Computed values

gas-phase oxidative addition of CH3CH2I to Rh(Me-amd)(CO)2, giving Rh(Me-amd)(C2H5)I(CO)2, Me-amd: N,N'-dimethylacetamidinate; ωB97X-D3(BJ) (remark: a species has a lower, rearranged form; the path may end in a higher isomer of the product); separation in the product of the carbon and iodine atoms whose bond was cleaved 4.83 Å; Mayer bond index for the cleaved C-I bond in the product 0.10; Rh-C distance in the product (new bond) 2.09 Å; Mayer bond order of the product's new rhodium–carbon bond 0.95; Rh-I distance in the product (new bond) 2.74 Å; Mayer bond order of the product's new rhodium–iodine bond 0.82